Simulation summary

r²SCAN+rVV10 predicts that the half-OH, half-H terminated Si(100)-(2×1) surface (one of each per dimer, every OH on the same side of the row) with F in place of 0.8 OH per nm² (cell area 1.18 nm²) (remark: from a provisional projection) has a mean F-Si ICOHP (added F bonded to 1 Si) of -7.86 eV and a mean F-Si bond order ICOBI (added F bonded to 1 Si) of 0.64. r²SCAN+rVV10 gives OH-terminated a-SiO2 (rearranged) after substitution of F for 1.4 OH per nm² (cell area 1.45 nm²) (remark: from a provisional projection; one patch of a glass that a learned potential made) a mean F-Si ICOHP (added F bonded to 1 Si) of -9.19 eV and a mean F-Si bond order ICOBI (added F bonded to 1 Si) of 0.69.